Computed values

PbAl2HfO6 (Imm2) by DFT-LDA → hole eff. mass (directional harmonic avg.) 1.193 m₀